| Compound | Space group | Functional | K0 [GPa] |
|---|---|---|---|
| HgKTe | C2/m, monoclinic | GGA-PBEsol | 21 |